Computed values

We ran HSE06 on MgMn4O8 (Imm2) and found that its magnetic moment per atom is 0.00 Bohr magnetons per atom.